Simulation summary

Crystal; Space group; Theory; Result
SnSiGe2; Pmm2; HSE06; volume 25 Å³ per atom
lanthanum tin tantalum oxide LaSn₂TaO₆; Fm3̄m, no. 225; HSE06; calculated E_gap 2.3 eV
YNiSn₂ intermetallic; Cmcm, no. 63; MACE-MPA-0 (machine-learned potential); lowest zone-centre optic mode frequency (negative when imaginary) -37.13 1/cm
Rb2CaMgSb2; P-4m2; r2SCAN; average electron effective mass 0.19 m_e